{"compound": "ordered Sn0.5Si0.5C", "space_group": "P63mc, #186", "system": "P3m1 chemical order, 50% hetero-pairs", "method": "HSE06 hybrid DFT", "theoretical band gap [eV]": 1.95}
{"compound": "InGa2AlP4", "space_group": "Cm", "method": "HSE06@PBE", "theoretical band gap [eV]": 2.04}
{"compound": "ZrNb5N6", "space_group": "Cmmm, #65", "system": "at a pressure of 3 GPa", "method": "TPSS", "theoretical band gap [eV]": 0.00}
{"compound": "Cu2CdGeO4", "space_group": "P-3m1, #164", "system": "cell parameters taken from Cu2PbGeO4", "method": "DFT (PBE)", "theoretical band gap [eV]": 0.00}
{"compound": "ordered In0.5Ga0.5As", "space_group": "Cm, #8", "system": "+2.4% uniaxial strain parallel to [010]", "experiment": "In0.5Ga0.5As (alloy, F-43m): band gap 0.72 eV (polycrystal, 300 K, direct, n = 5e16 to 2.5e18 cm-3, photoconductivity)", "method": "PBE0", "theoretical band gap [eV]": 1.28}
{"compound": "LiAgTa2O6", "space_group": "R3", "system": "-1% biaxial strain in the (0001) plane", "method": "DFT (PBEsol)", "theoretical band gap [eV]": 2.13}
{"compound": "SnSi3O8", "space_group": "Cmmm", "system": "+2.25% shear strain between [010] and [001]", "method": "r2SCAN meta-GGA", "theoretical band gap [eV]": 4.30}
{"compound": "MoNiSi", "space_group": "F-43m, #216", "method": "DFT (PBE)", "theoretical band gap [eV]": 0.00}
{"compound": "wurtzite BeTe", "space_group": "P63mc", "system": "-2.25% biaxial strain in the (0001) plane", "experiment": "unstrained BeTe (F-43m): band gap 2.8 eV", "method": "vdW-DF-C09", "theoretical band gap [eV]": 2.77}
{"compound": "InGa2AlS6", "space_group": "R3, #146", "method": "HSE06@PBE", "theoretical band gap [eV]": 1.95}
{"compound": "rhombohedral BaTiO3", "space_group": "R3m", "system": "+1% biaxial strain in the (0001) plane", "experiment": "unstrained BaTiO3 (perovskite, P4mm): band gap 3.3 eV (approximate)", "method": "HSE06 hybrid DFT", "theoretical band gap [eV]": 3.88}
{"compound": "HfAu2", "space_group": "I4/mmm, #139", "method": "DFT (PBE)", "theoretical band gap [eV]": 0.00}